With PET-OMat-S+D3(BJ) (machine-learned potential), we obtain for BiSb3Se2Te4 in #6 a VRH shear modulus G of 17.80 GPa, a modulus of elasticity (Hill average) of 43.00 GPa and a Poisson's ratio (Hill) of 0.208. Calculations on the (10-10) surface of CdMgO2 in R-3m (5.4 Å film) with GGA-PBEsol yield a calculated minimum direct energy gap of 0.284 eV.